First-principles data

| Compound | Symmetry | System | Functional | Heat of solution of arsenic on the carbon sublattice [eV] | Solution energy of As on the C site at saturation [eV] | Change in supercell volume on replacing one carbon atom with arsenic [Å^3] |
|---|---|---|---|---|---|---|
| Hf5Al2C3 | R-3m | dilute As solute | r2SCAN meta-GGA | 0.15 | 2.35 | 13.3 |
| HfNb5C6 | C2/m | dilute As solute | r2SCAN meta-GGA | 2.72 | 3.15 | 13.8 |
| Ti3NbC2 | R-3m | dilute As dopant | r2SCAN meta-GGA | -0.43 | 2.47 | 10.2 |
| V5Ga2C3 | R-3m | dilute As dopant | r2SCAN meta-GGA | 3.41 | 4.15 | 13.1 |